Calculations on hydrogen interstitial near the interface between monoclinic ZrO$_{2}$(001) and amorphous SiO$_{2}$ (depth of 0.1 Å in amorphous SiO$_{2}$ from interface 1, 1 O neighbor(s) in charge state +1, 1 Si and 1 Zr neighbor(s) in charge state -1) with DFT (r2SCAN) (remark: one site in one model; the H stays a proton, with its electrons on the stack's own atoms; a charge may be bound only by the small cell; the same calculation in HSE06 missed its lab check) yield a U_eff (q = 0) of -1.58 eV.
With HISS, we obtain for a germanium vacancy (V_Ge) in the vicinity of the Ge(001)-GeO$_{2}$ interface (5.1 Å into the Ge from interface 1, at a site bonded to 4 Ge) (remark: one site in one model; not converged with the cell's size; the same calculation in HSE06 missed its lab check) a U_eff (q = 0) of 0.56 eV, a U_eff (q = -1) of 0.09 eV and a U_eff (q = -2) of 0.51 eV.
With DFT (r2SCAN), we obtain for Al on Si's site near the interface of SiO2 on the polar faces of Al0.25Ga0.75N (1.7 Å into the amorphous SiO2 from interface 1, the metal face, (0001), of Al0.25Ga0.75N against SiO2, at a site bonded to 4 O) (remark: one site in one model; involves a charge at which the stack's own anions bond to each other; the same calculation in HSE06 missed its lab check) a U_eff (q = 0) of 0.62 eV.
With HISS, we obtain for substitutional Si on the C site near the SiO$_{2}$/4H-SiC(1-100) interface (0.2 Å from interface 2 in a-SiO$_{2}$, coordinated by 1 O and 3 Si) (remark: one site in one model; its depth differs with its charge; the same calculation in HSE06 missed its lab check) a U_eff (q = +1) of 0.44 eV and a U_eff (q = 0) of 3.31 eV.
With HSE06+D3(BJ), we obtain for a Mo vacancy near the amorphous SiO$_{2}$/monolayer MoS$_{2}$ interface (depth 3.1 Å in the MoS$_{2}$ monolayer from interface 2, 6 S neighbours) (remark: one site in one model; includes a wider rearrangement of the stack; the carrier is trapped on other atoms nearby; not converged with the cell's size; this method missed its lab check) a U_eff (q = 0) of 0.57 eV and a U_eff (q = -1) of 0.70 eV.
Calculations on V_N defect in the interface region of Si$_{3}$N$_{4}$ on Si(111) (5.4 Å deep in the a-Si$_{3}$N$_{4}$ layer measured from interface 1, bonded to 3 Si) with hybrid DFT (HSE06) (remark: one site in one model; the defect moves or rebonds away from this site; this method missed its lab check) yield a U_eff (q = 0) of -1.49 eV.
Calculations on interstitial O in amorphous InGaZnO4 (cooled at 270 K/ps) (at a site where it rests at charge 0 as a peroxide ion, with O bonded to In at 2.15 Å, In at 2.21 Å, Zn at 2.36 Å, and O bonded to Zn at 1.99 Å, Zn at 2.12 Å) with DD-PBE0 (remark: a learned potential made the glass; not checked against measurements, and a related check on crystals missed; a single hole may be bound too weakly; one site in one model; a lower form of another sort isn't counted) yield a correlation energy U of -1.08 eV.
With DFT (r2SCAN), we obtain for interstitial O near the interface of monoclinic HfO2(001) on amorphous SiO2 (0.3 Å into the monoclinic HfO2 from interface 2, bonded to 2 O at charge +2, bonded to 2 Hf + 1 Si at charge -2) (remark: one site in one model; the same calculation in HSE06 missed its lab check) a U_eff (q = -1) of -0.28 eV.
Calculations on interstitial C near the interface of Al2O3 on 4H-SiC(0001) (2.8 Å into the amorphous Al2O3 from interface 1, the Si face, (0001), of 4H-SiC against Al2O3, bonded to 1 Al + 2 O at charge +2, bonded to 2 Al + 1 H + 1 O at charge -2) with TASK (remark: one site in one model; its rebonding leaves an atom further out short of a bond; the defect moves or rebonds away from this site; its depth differs with its charge; the same calculation in HSE06 missed its lab check) yield a U_eff (q = +1) of -0.19 eV.
Calculations on interstitial H near the interface of amorphous SiO2 on β-Ga2O3(-201) (5.9 Å into the amorphous SiO2 from interface 2, bonded to 1 O at charge +1, bonded to 1 Si at charge -1) with hybrid DFT (HSE06) (remark: one site in one model; includes a wider rearrangement of the stack; not converged with the cell's size; its depth differs with its charge; this method missed its lab check) yield a U_eff (q = 0) of -3.38 eV.
Calculations on V_N near the Si$_{3}$N$_{4}$/GaN(1-100) interface (d$_{int}$ = 0.5 Å in GaN (interface #2), 1NN shell: 3 Ga, 1 Si) with DFT (r2SCAN) (remark: one site in one model; includes a wider rearrangement of the stack; involves a charge at which the stack's own anions bond to each other; not converged with the cell's size; the same calculation in HSE06 missed its lab check) yield a U_eff (q = +2) of -0.79 eV.
Calculations on a near-interface Ga vacancy, HfO$_{2}$ on (0001) GaN (3.5 Å deep in GaN from interface 1, the Ga-polar (0001) face of GaN in contact with HfO$_{2}$, 4-fold N coordinated) with hybrid DFT (HSE06) (remark: one site in one model; this method missed its lab check) yield a U_eff (q = -2) of 0.48 eV.
With HISS, we obtain for interstitial-type O defect near the boundary of a SiO$_{2}$ layer on Si$_{3}$N$_{4}$ (5.8 Å into amorphous SiO$_{2}$ from interface 1, bonded to 1 O + 1 Si at charge 0 and to 2 Si at charge -2) (remark: one site in one model; the defect moves or rebonds away from this site; its depth differs with its charge; the same calculation in HSE06 missed its lab check) a U_eff (q = -1) of -1.64 eV.
With HSE06 (relaxed in HSE06), we obtain for amorphous indium gallium zinc oxide (In:Ga:Zn = 3:1:1 in atomic ratio) with interstitial oxygen (site hosting a peroxo group at defect charge 0, one O having In neighbors at 2.23 and 2.26 Å, its partner In at 2.08 Å and Ga at 2.14 Å) (remark: a learned potential made the glass; not checked against measurements, and a related check on crystals missed; one site in one model; includes a lasting rearrangement of the glass) a correlation energy U of -1.13 eV.
With TASK, we obtain for an O vacancy near the interface of ZrO2/SiO2 on Si(001) (0.8 Å into the amorphous SiO2 from interface 3, the second interface of SiO2 with ZrO2, at a site bonded to 1 Si + 2 Zr) (remark: one site in one model; a nearby site is lower; a lower state of another sort isn't counted; the same calculation in HSE06 missed its lab check) a U_eff (q = 0) of 0.94 eV.
Calculations on N substituting for O near the a-HfO$_{2}$/a-InGa$_{3}$Zn$_{2}$O$_{8}$ interface (2.3 Å from interface 1 in a-InGa$_{3}$Zn$_{2}$O$_{8}$, coordinated by 2 Ga and 1 In) with HISS (remark: one site in one model; includes a wider rearrangement of the stack; not converged with the cell's size; the same calculation in HSE06 missed its lab check) yield a U_eff (q = +2) of -0.24 eV, a U_eff (q = +1) of 0.00 eV and a U_eff (q = 0) of 0.82 eV.
With HISS, we obtain for V_Si near the SiO$_{2}$/Si$_{0.75}$Ge$_{0.25}$(110) interface (Si$_{0.75}$Ge$_{0.25}$ pseudomorphic to Si) (d$_{int}$ = 4.7 Å in Si$_{0.75}$Ge$_{0.25}$ (interface #1), 1NN shell: 1 Ge, 3 Si) (remark: one site in one model; the same calculation in HSE06 missed its lab check) a U_eff (q = -1) of 0.35 eV.
With DD-PBE0, we obtain for self-trapped holes (a peroxide at charge +2) in amorphous In-Ga oxide (In:Ga = 1:5) (on atoms within a few angstroms of one oxygen site at the valence band top, originally bonded to gallium at 1.85 and 1.90 Å and indium at 2.23 Å) (remark: a learned potential made the glass; not checked against measurements, and a related check on crystals missed; a single hole may be bound too weakly; one site in one model) a correlation energy U of -0.66 eV.
With DFT (r2SCAN), we obtain for Mo substituting for Al near the a-Al$_{2}$O$_{3}$/a-InGa$_{3}$Zn$_{2}$O$_{8}$ interface (0.0 Å deep in the a-InGa$_{3}$Zn$_{2}$O$_{8}$ layer measured from interface 1, bonded to 5 O) (remark: one site in one model) a U_eff (q = +2) of 1.08 eV.
With HSE06+D3(BJ), we obtain for O at an interstitial site near the interface between the MoS$_{2}$ monolayer and its amorphous HfO$_{2}$ overlayer (0.1 Å into the monolayer MoS2 from interface 1, bonded to 1 S at charge 0, bonded to 1 H + 1 Hf at charge -2) (remark: one site in one model; the defect moves or rebonds away from this site; this method missed its lab check) a U_eff (q = -1) of -0.83 eV.
With HISS, we obtain for O interstitial near the amorphous HfO$_{2}$/amorphous In$_{2}$O$_{3}$ interface (2.3 Å deep in the a-In$_{2}$O$_{3}$ layer measured from interface 2, with bonds to 1 In and 1 O when charged +2, and to 3 In when charged -2) (remark: one site in one model; not converged with the cell's size; the same calculation in HSE06 missed its lab check) a U_eff (q = +1) of 0.34 eV.
With TASK, we obtain for N substituting for O near the a-SiO$_{2}$/a-InGaZnO$_{4}$ interface (at a depth of 2.5 Å in amorphous InGaZnO$_{4}$ from interface 1, with 1 Ga, 1 In and 1 Zn nearest neighbors) (remark: one site in one model; a nearby site is lower; a lower state of another sort isn't counted; includes a wider rearrangement of the stack; not converged with the cell's size; an unsure charge correction; its depth differs with its charge; the same calculation in HSE06 missed its lab check) a U_eff (q = +4) of -1.15 eV.
Calculations on H_i near the SiO$_{2}$/Si(001) interface in model 2 (1.1 Å into Si, measured from interface 1, 2 Si bonds (q = +1), 1 Si bonds (q = -1)) with HISS (remark: one site in one model; includes a wider rearrangement of the stack; its depth differs with its charge; the same calculation in HSE06 missed its lab check) yield a U_eff (q = 0) of -0.07 eV.
Calculations on V_N near the interfaces of Si$_{3}$N$_{4}$ on polar-terminated Al$_{0.25}$Ga$_{0.75}$N (5.5 Å inside a-Si$_{3}$N$_{4}$, from interface 1, the metal face (0001) of Al$_{0.25}$Ga$_{0.75}$N against Si$_{3}$N$_{4}$, at a 3-fold Si-coordinated site) with DFT (r2SCAN) (remark: one site in one model; the defect moves or rebonds away from this site; the same calculation in HSE06 missed its lab check) yield a U_eff (q = 0) of -1.13 eV.